Simulation summary

According to PBE, Pb2CuTlO5 [P4/mmm] has a volume of 14.4 Å³/atom.
At the r2SCAN level, tetragonal Al1 Ga2 N4 Y1 [I-4] (-0.8% uniaxial strain along [001]) shows a volume of 12.6 Å³/atom.